DFT results

compound	space group	theory	result
C₅FeS₅	C2/c	r2SCAN+rVV10	energy of formation 0.65 eV/atom
Al₅N₃As₂	C2	DFT-PBEsol	mean electron mass 0.28 m_e
Zn₅HgS₅Se	P3m1	Stillinger-Weber (force field)	volume 21.2 Å³/atom
intermetallic PtNi₂Cu₂Al₅	P4mm	DFT-PBEsol	energy of formation -0.54 eV/atom